Relaxed structures from a DFT study of Si2H6 adsorbed on Ni/Si-terminated NiSi(111) precovered with 1.3 iPr-amd per nm²

They can include metastable forms and reference structures, such as a clean host or a free molecule. Learned potentials proposed many of the starting structures, and made any amorphous part.

A slab (C16H40N4Ni56Si66), relaxed in rev-vdW-DF2 with the first 68 atoms held:
182
Lattice="12.7812 0 0 -2.3901 12.0786 0 0 0 30" pbc="T T F"
Si 12.391 1.375 6
Si 5.402 4.395 6
Si 11.195 7.415 6
Si 4.207 10.434 6
Ni 7.761 0.351 6.214
Ni 0.773 3.371 6.214
Ni 6.566 6.391 6.214
Ni -0.422 9.41 6.214
Si 2.795 2.331 6.349
Si 8.588 5.351 6.349
Si 1.6 8.37 6.349
Si 7.393 11.39 6.349
Si 8.068 2.721 6.425
Si 1.08 5.741 6.425
Si 6.873 8.76 6.425
Si -0.115 11.78 6.425
Ni 10.09 1.681 6.56
Ni 3.102 4.701 6.56
Ni 8.895 7.721 6.56
Ni 1.907 10.74 6.56
Si 5.46 0.657 6.774
Si 11.253 3.677 6.774
Si 4.265 6.697 6.774
Si 10.058 9.716 6.774
Ni 4.741 2.824 7.511
Ni 10.534 5.844 7.511
Ni 3.546 8.863 7.511
Ni 9.339 11.883 7.511
Ni 1.213 1.257 7.78
Ni 7.007 4.277 7.78
Ni 0.018 7.296 7.78
Ni 5.811 10.316 7.78
Si 7.483 0.404 8.517
Si 0.494 3.424 8.517
Si 6.288 6.443 8.517
Si -0.701 9.463 8.517
Ni 8.646 2.4 8.731
Ni 1.658 5.42 8.731
Ni 7.451 8.439 8.731
Ni 0.463 11.459 8.731
Si 10.668 1.36 8.866
Si 3.16 1.75 8.942
Si 3.68 4.379 8.866
Si 8.953 4.77 8.942
Si 9.473 7.399 8.866
Si 1.965 7.789 8.942
Si 2.485 10.419 8.866
Si 7.758 10.809 8.942
Ni 5.182 0.71 9.077
Ni 10.975 3.73 9.077
Ni 3.987 6.749 9.077
Ni 9.78 9.769 9.077
Si 6.345 2.706 9.291
Si -0.643 5.725 9.291
Si 5.15 8.745 9.291
Si -1.838 11.765 9.291
Ni -0.167 1.853 10.028
Ni 5.627 4.873 10.028
Ni -1.362 7.892 10.028
Ni 4.432 10.912 10.028
Ni 9.087 0.286 10.296
Ni 2.099 3.305 10.296
Ni 7.892 6.325 10.296
Ni 0.903 9.345 10.296
Si 8.368 2.453 11.033
Si 1.38 5.472 11.033
Si 7.173 8.492 11.033
Si 0.185 11.512 11.033
Ni 3.724 1.42 11.215
Ni 2.528 7.477 11.238
Ni 8.334 10.478 11.211
Ni 9.495 4.462 11.262
Si 5.752 0.367 11.404
Si 11.516 3.373 11.418
Si 4.562 6.42 11.411
Si 9.821 6.839 11.438
Si 10.376 9.451 11.399
Si 11.007 0.774 11.506
Ni 6.025 2.732 11.528
Si 4.017 3.806 11.472
Ni -0.965 5.743 11.53
Si 2.84 9.846 11.47
Ni 4.863 8.787 11.591
Ni -2.13 11.811 11.575
Si 1.438 1.727 11.794
Si 6.043 10.79 11.793
Si 7.198 4.743 11.877
Si 0.226 7.753 11.858
Ni 7.702 0.901 12.529
Ni 0.699 3.903 12.52
Ni 6.488 6.958 12.623
Ni -0.475 9.977 12.605
Ni 2.933 5.367 12.849
Ni 8.764 8.409 12.828
Ni 1.766 11.435 12.842
Ni 9.926 2.358 12.876
Si 3.413 1.418 13.593
Si 9.232 4.447 13.647
Si 2.297 7.485 13.599
Si 8.022 10.479 13.58
Ni 11.503 0.496 13.735
Ni 4.517 3.509 13.689
Ni 10.326 6.526 13.658
Ni 3.334 9.577 13.709
Si 6.487 2.415 13.822
Si -0.547 5.378 13.821
Si 10.733 8.879 13.946
Si -1.737 11.451 13.939
Ni 1.056 1.65 13.99
Si 11.893 2.862 14.035
Si 4.873 5.883 13.981
Si 5.253 8.441 13.974
Ni 5.665 10.713 13.992
Si 3.73 11.946 13.992
Ni -0.024 7.726 14.147
Ni 6.918 4.758 14.179
Si 9.281 0.551 14.292
Si 2.289 3.568 14.279
Si 8.132 6.72 14.278
Si 1.126 9.733 14.272
H 8.214 8.992 15.671
H 1.205 11.934 15.723
H 0.55 5.693 15.892
H 5.878 3.182 16.118
N 7.895 7.019 16.053
N 0.358 7.71 16.134
N 0.849 9.961 16.057
N 6.927 4.925 16.185
H 8.206 2.581 16.553
H 10.331 8.176 16.639
C 8.16 8.384 16.591
C 1.064 11.318 16.629
C 7.407 5.983 16.802
C 0.483 6.372 16.766
C 0.637 8.824 16.782
H -1.089 11.642 16.812
C 6.406 3.74 16.91
H 11.129 5.987 16.864
H 2.641 6.55 16.949
H 3.198 10.981 16.93
H 6.034 8.711 16.953
H 2.306 0.935 17.307
C 9.52 8.562 17.274
C -0.16 11.915 17.334
C 7.529 2.818 17.39
C 7.003 8.981 17.401
H 9.698 9.638 17.434
H 7.081 10.079 17.368
C 2.355 11.472 17.44
H 4.982 0.466 17.523
C -0.769 5.914 17.518
C 1.797 6.126 17.518
H 4.635 4.805 17.592
H 1.958 5.039 17.589
H 7.105 1.87 17.757
H -0.649 4.857 17.804
C 5.312 4.015 17.951
H 4.712 3.099 18.07
H 8.133 3.255 18.2
C 7.465 6.089 18.306
H 9.589 8.064 18.253
C 0.752 8.883 18.284
H -0.964 6.495 18.431
H -0.245 11.618 18.39
H 1.814 6.533 18.539
H 7.01 8.676 18.456
H 2.271 11.074 18.461
H 8.251 6.779 18.618
H 1.808 8.875 18.594
H 6.51 6.452 18.712
H 0.3 9.806 18.662
H 7.675 5.115 18.756
H 0.243 8.037 18.75
H 5.686 4.292 18.945
H 10.682 10.261 20.038
H 10.422 6.758 20.984
H 8.218 7.753 21.141
Si 10.522 9.916 21.48
Si 9.601 7.776 21.709
H -0.923 9.981 22.141
H 9.63 10.93 22.112
H 9.526 7.388 23.15
